First-principles data

bare (0001) surface of α-Al2O3, surface Al atom (bonded to 3 O, and to Br of the adsorbate; 0.2 Å above the adsorbate-free surface's top heavy atom) beside intact adsorbed Br2, θ = 0.73 nm⁻²
functional: r2SCAN ΔSCF on r2SCAN+rVV10 geometries
remark: its lab check passed, but had no case like this; its calibration, in a metal, may not carry over
Al 2p3/2 BE (vs. E_vac of the adsorbate-free surface, one-point calibration to experiment): 78.86 eV

bare Al(111), surface Al atom (bonded to 9 Al, and to Sn of the adsorbate; 0.1 Å above the adsorbate-free surface's top heavy atom) beside intact adsorbed Sn(NMe2)4, coverage 0.91 per nm²
functional: PBEsol ΔSCF on r2SCAN+rVV10 geometries
remark: its lab check passed, but had no case like this; partly dissociated, with a bond stretched by over 18%; at best metastable, as a reacted form is lower
BE(Al 2p3/2) relative to the Fermi edge with single-line experimental calibration: 72.64 eV
binding energy offset of the aluminum 2p3/2 photoemission peak from the substrate's own peak: 0.00 eV

bare AlN(10-10), surface Al atom (bonded to 3 N, and to C of the adsorbate; level with the adsorbate-free surface's top heavy atom) beside intact adsorbed hexafluorobutadiene, coverage 1.08 per nm²
functional: r2SCAN ΔSCF on r2SCAN+rVV10 geometries
remark: its lab check passed, but had no case like this; its calibration, in a metal, may not carry over; at best metastable, as a reacted form is lower
Al 2p3/2 BE (vs. E_vac of the adsorbate-free surface, one-point calibration to experiment): 78.28 eV

pristine monoclinic HfO2(001), Al atom (bonded to 3 Cl, and to 2 O of the surface) of intact adsorbed AlCl3, θ = 0.95 nm⁻²
functional: PBEsol ΔSCF on r2SCAN+rVV10 geometries
remark: its lab check passed, but had no case like this; the surface is metastable, as it has a lower form; its calibration, in a metal, may not carry over; at best metastable, as a reacted form is lower
Al 2p3/2 BE (vs. E_vac of the adsorbate-free surface, one-point calibration to experiment): 79.57 eV